Computed values

1. AgBaF3 in Pm-3m: HSE06@PBE calculated VBM–CBM gap 2.0 eV
2. In in Im-3m: DFT (PBEsol) density of electronic states g(E) within roughly 0.2 eV on either side of the Fermi level 0.471 states/eV per atom, average band velocity magnitude at EF 14.63 10⁵ m/s
3. Ge3Sn in P-3m1, (10-10) surface, 7.2 Å film, hydrogen-capped: PBE+D3(BJ) electron affinity χ 3.9 eV
4. ordered MgCl0.5Br1.5 in P2/m, two-dimensional (2D) nanosheet, 1 ML: PBE+D3(BJ) cleavage energy Ecl 0.2 J/m²